Calculated properties

crystal & space group & system & method & remark & result \\
\hline
C & Fd-3m & B dopant on the C lattice site at the Shockley partial with 30° between its line and Burgers vector, Burgers vector 1/6⟨112⟩, line along ⟨110⟩, glide plane (111), core structure: glide set, with its core atoms paired along the line, one defect per 10.1 Å of line & r²SCAN & - & distance between B and its closest neighboring atom at the core, charge -1 1.53 Å; Löwdin charge on B at the dislocation core in charge state -1 -0.02 e; distance from the dislocation core center to the most stable site, q = -1 1.8 Å; percentage excess in Voronoi volume, in the pristine core, at its preferred site in charge state -1 8.4 % \\
Rh & Fm-3m & interstitial B at the 60° dislocation with Burgers vector b = 1/2⟨110⟩, b = 1/2⟨110⟩, line direction ⟨110⟩, slip plane (111), defect spacing of 8.0 Å along the line & PBEsol & - & nearest-neighbor distance of B at the dislocation core 2.02 Å; Löwdin atomic charge of B at the dislocation core -0.69 e; distance from the dislocation core center to the most stable site 4.9 Å; Voronoi excess volume of its most favourable core site before segregation 5.6 % \\
Ir & Fm-3m & interstitial B at the 1/2⟨110⟩ edge dislocation, Burgers vector 1/2⟨110⟩, line along ⟨112⟩, glide plane (111), one defect per 9.4 Å of line & PBEsol & - & nearest-neighbor distance of B at the dislocation core 2.07 Å; Löwdin atomic charge of B at the dislocation core -0.83 e; distance from the dislocation core center to the most stable site 3.8 Å; Voronoi excess volume of its most favourable core site before segregation 6.4 % \\
SiC & P63mc & C-site B at the C-core Frank partial dislocation of vacancy character, 4H polytype, b = 1/4[0001], ξ along ⟨11-20⟩, faulted (0001) plane, lowest-energy core among those searched, 12.3 Å line length per defect & r²SCAN & - & nearest-neighbour distance of B in the bulk, charge state -1 1.91 Å; Löwdin charge of B in the bulk, charge state -1 -1.15 e \\
Si & Fd-3m & B_i at the Lomer dislocation, Burgers vector 1/2⟨110⟩, line along ⟨110⟩, glide plane (001), core structure: 5/7 ring, one defect per 15.4 Å of line & r²SCAN & the crystal between the cell's cores is strongly sheared & distance between B and its closest neighboring atom at the core, charge -1 1.93 Å; Löwdin charge on B at the dislocation core in charge state -1 -0.83 e; distance from the dislocation core center to the most stable site, q = -1 5.5 Å; percentage excess in Voronoi volume, in the pristine core, at its preferred site in charge state -1 1.4 % \\
Mo & Im-3m & B interstitial at the 1/2⟨111⟩ 71° mixed dislocation, b = 1/2⟨111⟩, line direction ⟨111⟩, slip plane (110), defect spacing of 8.1 Å along the line & PBEsol & - & nearest-neighbor distance of B in the bulk 1.98 Å; Lowdin charge of B, bulk -0.86 e \\
Ge & Fd-3m & B substituting for Ge at the Lomer dislocation, Burgers vector 1/2⟨110⟩, line along ⟨110⟩, glide plane (001), core structure: 5/7 ring, one defect per 16.1 Å of line & r²SCAN & the crystal between the cell's cores is strongly sheared & distance between B and its closest neighboring atom at the core, charge -1 2.06 Å; Löwdin charge on B at the dislocation core in charge state -1 -0.65 e; distance from the dislocation core center to the most stable site, q = -1 4.5 Å; percentage excess in Voronoi volume, in the pristine core, at its preferred site in charge state -1 -10.7 % \\
Co & P63/mmc & B interstitial at a basal ⟨a⟩ edge dislocation, 1/3⟨11-20⟩(0001) slip system, line direction ξ = ⟨1-100⟩, 1 defect per 8.7 Å of line length & RPBE & - & nearest-neighbor distance of B in the bulk 1.91 Å; Lowdin charge of B, bulk -1.14 e; Hirshfeld moment on the B atom in the bulk crystal 0.08 μB \\